Computed values

harmonic transition-state theory on rev-vdW-DF2 run on splitting of surface-bound CH3CH2OH into surface-bound CH3CH2O and H on the iridium (111) surface already carrying 1.9 cyclopentadienyl ligands per square nanometer, slab cell with a surface area of 1.61 nm² (remark: this method missed its lab check on clean surfaces' barriers; the layer has a lower arrangement that the search missed; any barrier to entering the layer is left out) finished: log10 of the reactive uptake coefficient at 300 °C, excluding site blocking by the layer = -3.0
harmonic transition-state theory on r2SCAN+rVV10//rev-vdW-DF2 run on elementary step AlH(CH3)2* → AlH(CH3)* + CH3* on IrAl(110) (Al/Ir termination) precovered with 7.8 CH3 per nm², slab cell with a surface area of 1.02 nm² (remark: the same calculation in rev-vdW-DF2 missed its lab check on clean surfaces' barriers; the saddle has no imaginary mode on a rigid slab; the surface itself rearranges; the layer rearranges into a higher form than its reference, and a lower one may exist; any barrier to entering the layer is left out) finished: log10 of the reactive uptake coefficient at 300 °C, excluding site blocking by the layer = -16.4
harmonic transition-state theory on optB88-vdW//rev-vdW-DF2 run on the reaction RuF5* → RuF4* + F* on Al-terminated RuAl(100) precovered with 22.3 Ru per nm², 1.07 nm² cell (remark: the same calculation in rev-vdW-DF2 missed its lab check on clean surfaces' barriers; the layer has a lower arrangement that the search missed; counts from the reactant's rearranged layer; the layer is metastable; may be too fast, as any rise to the separated fragments isn't counted; further bonds break past the saddle) finished: log10 of the reactive sticking probability at 300 °C = 0.0
harmonic transition-state theory on RPBE//rev-vdW-DF2 run on reaction Co(iPr-amd)2* → Co(CH3CH(CH3)NC(CH3)NC(CH3)CH3)(iPr-amd)* + H* on Co/Si-terminated CoSi(100) precovered with 14.1 Si per nm², 1.56 nm² cell, iPr-amd: N,N'-diisopropylacetamidinate (remark: the surface itself rearranges; DFT didn't follow the whole path; may be too fast, as any rise to the separated fragments isn't counted; may be bound too weakly, as this method favours another spin) finished: log10 of the reactive sticking probability at 300 °C = -31.5
harmonic transition-state theory on r2SCAN+rVV10//rev-vdW-DF2 run on reaction Co(Me-amd)2* → Co(Me-amd)* + Me-amd* on Si-terminated CoSi2(111) precovered with 8.1 H per nm², 1.49 nm² cell, Me-amd: N,N'-dimethylacetamidinate (remark: the same calculation in rev-vdW-DF2 missed its lab check on clean surfaces' barriers; the layer has a lower arrangement that the search missed; the saddle has no imaginary mode on a rigid slab; may be too fast, as any rise to the separated fragments isn't counted; may be bound too weakly, as this method favours another spin) finished: log10 of the reactive uptake coefficient at 300 °C, excluding site blocking by the layer = 0.0
harmonic transition-state theory on optB88-vdW//rev-vdW-DF2 run on the reaction Rh(EtCp)(cod)* → Rh(EtCp)* + cod* on Rh(111) precovered with 5.7 CO per nm², 1.57 nm² cell, cod: 1,5-cyclooctadiene (remark: the same calculation in rev-vdW-DF2 missed its lab check on clean surfaces' barriers; the barrier may be too high, as the path starts above the reactants' lowest state; any barrier to entering the layer is left out; DFT didn't follow the whole path; may be too fast, as any rise to the separated fragments isn't counted) finished: log10 of the reactive uptake coefficient at 300 °C, excluding site blocking by the layer = 0.0
harmonic transition-state theory on RPBE//rev-vdW-DF2 run on reaction Mo(CH2CHCH2)Cp(CO)2* → Mo(CH2CHCH2)Cp(CO)* + CO* on Mo(110) precovered with 9.1 NH per nm², slab cell with a surface area of 1.75 nm² (remark: the layer has a lower arrangement that the search missed; may be too fast, as any rise to the separated fragments isn't counted) finished: log10 of the reactive uptake coefficient at 300 °C, excluding site blocking by the layer = -20.6
harmonic transition-state theory on RPBE//rev-vdW-DF2 run on the reaction Cu(P(CH3)3)(Cp)* → Cu(Cp)* + P(CH3)3* on Al-terminated θ-CuAl2(001) precovered with 16.4 H per nm², 1.83 nm² cell (remark: the surface itself rearranges; the layer rearranges into a higher form than its reference, and a lower one may exist; may include a further rebuilding of the surface; may be too fast, as any rise to the separated fragments isn't counted) finished: log10 of the reactive uptake coefficient at 300 °C, excluding site blocking by the layer = -18.8
harmonic transition-state theory on optB88-vdW//rev-vdW-DF2 run on dissociation of adsorbed HCOOH into COOH* and H* on Ru(0001) carrying 0.6 p-cymene per nm², 1.59 nm² cell, cymene: p-cymene (remark: the same calculation in rev-vdW-DF2 missed its lab check on clean surfaces' barriers; any barrier to entering the layer is left out) finished: log10 of the reactive uptake coefficient at 300 °C, excluding site blocking by the layer = -0.1
harmonic transition-state theory on r2SCAN+rVV10//rev-vdW-DF2 run on reaction Ni(iPr-dad)2* → Ni(CH3CH(CH3)NCHCHNC(CH3)CH3)(iPr-dad)* + H* on Ni/Si-terminated NiSi(111) precovered with 3.9 CH3 per nm², 1.54 nm² cell, iPr-dad: 1,4-diisopropyl-1,4-diazabutadiene (remark: the same calculation in rev-vdW-DF2 missed its lab check on clean surfaces' barriers; any barrier to entering the layer is left out; may be too fast, as any rise to the separated fragments isn't counted) finished: log10 of the reactive uptake coefficient at 300 °C, excluding site blocking by the layer = -0.4
harmonic transition-state theory on RPBE//rev-vdW-DF2 run on the reaction Si2Cl6* → SiCl2SiCl3* + Cl* on Si-terminated C54-TiSi2(111) precovered with 8.8 Br per nm², 1.36 nm² cell (remark: the layer has a lower arrangement that the search missed; the barrier may be too high, as the path starts above the reactants' lowest state; the surface itself rearranges; counts from the reactant's rearranged layer; the top may be too high, as its layer is in a higher form than the reactant's; the search may have missed a lower arrangement of the layer; may include a further rebuilding of the surface; the layer is metastable; the barrier may be too low, as DFT didn't follow the whole path; may be too fast, as any rise to the separated fragments isn't counted) finished: log10 of the reactive uptake coefficient at 300 °C, excluding site blocking by the layer = -41.2
harmonic transition-state theory on optB88-vdW//rev-vdW-DF2 run on Ni(CH2CHCH2)2(ads) → Ni(CH2CHCH2)(CH2CHCH)(ads) + H(ads) on Si-terminated NiSi2(111) at an H precoverage of 7.8 nm⁻², slab cell with a surface area of 1.15 nm² (remark: the same calculation in rev-vdW-DF2 missed its lab check on clean surfaces' barriers; the barrier may be too high, as the path starts above the reactants' lowest state; the layer rearranges into a higher form than its reference, and a lower one may exist; may be too fast, as any rise to the separated fragments isn't counted) finished: log10 of the reactive uptake coefficient at 300 °C, excluding site blocking by the layer = -8.0
harmonic transition-state theory on r2SCAN+rVV10//rev-vdW-DF2 run on reaction Al(CH3)2Cl* → Al(CH3)Cl* + CH3* on Al-terminated γ-TiAl(110) precovered with 3.7 CH3CH(CH3)O per nm², slab cell with a surface area of 1.37 nm² (remark: the same calculation in rev-vdW-DF2 missed its lab check on clean surfaces' barriers; the layer rearranges into a higher form than its reference, and a lower one may exist; the search may have missed a lower arrangement of the layer; any barrier to entering the layer is left out; no saddle, as the path falls straight to the products; the slab's lower magnetic state isn't used; may be too fast, as any rise to the separated fragments isn't counted) finished: log10 of the reactive uptake coefficient at 300 °C, excluding site blocking by the layer = -3.1
harmonic transition-state theory on rev-vdW-DF2 run on reaction SiH3Cl* → SiH2Cl* + H* on Si-terminated PtSi(011) (axes b < a < c) precovered with 4.4 PF3 per nm², slab cell with a surface area of 1.58 nm² (remark: this method missed its lab check on clean surfaces' barriers; the layer has a lower arrangement that the search missed; counts from the reactant's rearranged layer; the search may have missed a lower arrangement of the layer; any barrier to entering the layer is left out) finished: log10 of the reactive uptake coefficient at 300 °C, excluding site blocking by the layer = -2.3
harmonic transition-state theory on r2SCAN+rVV10//rev-vdW-DF2 run on the reaction SiH3Cl* → SiH3* + Cl* on Si-terminated TaSi2(10-12) precovered with 3.9 N(CH3)2 per nm², 1.53 nm² cell (remark: the same calculation in rev-vdW-DF2 missed its lab check on clean surfaces' barriers; the layer rearranges into a higher form than its reference, and a lower one may exist) finished: log10 of the reactive uptake coefficient at 300 °C, excluding site blocking by the layer = -10.2
harmonic transition-state theory on r2SCAN+rVV10//rev-vdW-DF2 run on the reaction AlH3(N(CH3)3)* → AlH3* + N(CH3)3* on Al/Sc-terminated Al3Sc(111) precovered with 3.0 (Cp) per nm², 2.03 nm² cell (remark: the same calculation in rev-vdW-DF2 missed its lab check on clean surfaces' barriers; may include a further rebuilding of the surface; no saddle was found on the path; may be too fast, as any rise to the separated fragments isn't counted) finished: log10 of the reactive uptake coefficient at 300 °C, excluding site blocking by the layer = 0.0
harmonic transition-state theory on r2SCAN+rVV10//rev-vdW-DF2 run on reaction SiH2Cl2* → SiHCl2* + H* on Si-terminated IrSi(011) (axes b < a < c) precovered with 19.1 Ir per nm², slab cell with a surface area of 1.57 nm² (remark: the same calculation in rev-vdW-DF2 missed its lab check on clean surfaces' barriers; the saddle is mainly another motion than the bond's breaking) finished: log10 of the reactive sticking probability at 300 °C = 0.0
harmonic transition-state theory on RPBE//rev-vdW-DF2 run on reaction Si3H8* → SiH3SiH2* + SiH3* on Si-terminated tetragonal MoSi2(112) precovered with 9.7 CO per nm², slab cell with a surface area of 1.24 nm² (remark: the layer has a lower arrangement that the search missed; the surface itself rearranges; counts from the reactant's rearranged layer; may include a further rebuilding of the surface; only an estimate, as no saddle converged) finished: log10 of the reactive uptake coefficient at 300 °C, excluding site blocking by the layer = -33.1
harmonic transition-state theory on RPBE//rev-vdW-DF2 run on reaction NiCp(NO)* → Ni(cyclo[CCHCHCHCH])(NO)* + H* on Al-terminated NiAl(100) (remark: it probably has a faster way to split) finished: log10 of the reactive sticking probability at 300 °C = 0.0